At the HSEsol level, MgZnTe2 in P-4m2 (remark: doubtful: it includes the strain energy of another functional's geometry) shows an energy relative to the composition-weighted average of ZnTe and MgTe in their F-43m forms of 17.00 meV per atom.